First-principles data

When intermetallic Mg6AgIn2 (space group C2/m) is calculated with DFT (r2SCAN), the bulk modulus K is 48 GPa.

When ScZnAlGe2 (scandium zinc aluminum germanide) (space group P3m1) is calculated with DFT (r2SCAN), the bulk modulus K is 83 GPa.

We ran DFT (r2SCAN) on NaInGe2O6 (space group C2/c) and found that its bulk modulus K is 86 GPa.

When CaAgSn (space group P-6m2) is calculated with DFT (r2SCAN), the bulk modulus K is 52 GPa.

We ran DFT (r2SCAN) on BiIn2WO8 (bismuth indium tungsten oxide) (space group Cmmm) and found that its bulk modulus K is 169 GPa.

When Cr3P (space group I-4) is calculated with DFT (r2SCAN), the bulk modulus K is 109 GPa.

We ran DFT (r2SCAN) on YRu2GaC (yttrium ruthenium gallium carbide) (space group Cmcm) and found that its bulk modulus K is 168 GPa.

We ran DFT (r2SCAN) on intermetallic EuPdGa3 (space group Cmcm) and found that its bulk modulus K is 83 GPa.

When intermetallic LaMg3Rh (space group P21/m) is calculated with DFT (r2SCAN), the bulk modulus K is 49 GPa.

We ran DFT (r2SCAN) on Ir4Zn2GaGe (iridium zinc gallium germanide) (space group P4/mmm) and found that its bulk modulus K is 247 GPa.

We ran DFT (r2SCAN) on La2Rh3IrP4 (lanthanum rhodium iridium phosphide) (space group P-4m2) and found that its bulk modulus K is 167 GPa.

We ran DFT (r2SCAN) on LaCdB5O10 (space group P21/c) and found that its bulk modulus K is 149 GPa.

When CaSiO3 (perovskite, Pm-3m) is measured, the bulk modulus is 232 GPa (X-ray diffraction compression). When breyite (CaSiO3) (space group P-1) is calculated with DFT (r2SCAN), the bulk modulus K is 83 GPa.

We ran DFT (r2SCAN) on NiAuZn (space group Cm) and found that its bulk modulus K is 158 GPa.

We ran DFT (r2SCAN) on ZrRh2Si2 (zirconium rhodium silicide) (space group I4/mmm) and found that its bulk modulus K is 203 GPa.

We ran r2SCAN+rVV10 on Sr2MgP2 (space group Ibam) and found that its bulk modulus K is 51 GPa.

We ran r2SCAN+rVV10 on SrCaSb (strontium calcium antimonide) (space group I4/mmm) and found that its bulk modulus K is 36 GPa.

When Cs2Au2ZrTe4 (cesium gold zirconium telluride) (space group C222) is calculated with r2SCAN+rVV10, the bulk modulus K is 27 GPa.

We ran DFT (r2SCAN) on intermetallic CaLa3Rh8 (space group R3m) and found that its bulk modulus K is 142 GPa.

We ran DFT (r2SCAN) on intermetallic Ti2Pd9Zn (space group P4/mmm) and found that its bulk modulus K is 183 GPa.

We ran DFT (r2SCAN) on intermetallic Zr6GaSn (space group Pm-3) and found that its bulk modulus K is 105 GPa.

When Co2TiGe (space group Fm-3m) is calculated with DFT (r2SCAN), the bulk modulus K is 199 GPa.

When La2RuRh3As4 (lanthanum ruthenium rhodium arsenide) (space group P-4m2) is calculated with DFT (r2SCAN), the bulk modulus K is 147 GPa.

We ran DFT (r2SCAN) on intermetallic Zr4PtAg (space group P4/mmm) and found that its bulk modulus K is 125 GPa.